Calculated properties

substitutional hydrogen on an oxygen site (H_O) in amorphous InGaZnO4, average of 4 sites, each surrounded by 3 In + 1 Ga
functional: DFT-HSE06
remark: a learned potential made the glass; not checked against measurements; in r2SCAN it would probably ionise first at some sites
minimum barrier for a single hop converting M–H to hydroxyl, q = +1: 1.26 eV